First-principles data

r2SCAN+rVV10 predicts that the LaMg(110) (Pm-3m)/RuSi(110) (P2_13) interface has a shortest interfacial contact distance of 2.70 Å and an interface dipole of -1.96 eV. r2SCAN+rVV10 gives the Ti3Al(0001) (P6_3/mmc)/Sb2Te3(0001) (R-3m) interface a shortest interfacial contact distance of 2.64 Å and an interface dipole of 0.04 eV.